Simulation summary

crystal; symmetry; case; functional; remark; ideal tensile strength (first maximum of the true stress) [GPa]; ratio of theoretical strength to Young's modulus (σ_th/E)
TaLiO3; R3c; LiNbO3-type structure, in tension along [2-1-10], other stresses relaxed; r2SCAN; this method missed its lab check; 13.1; 0.061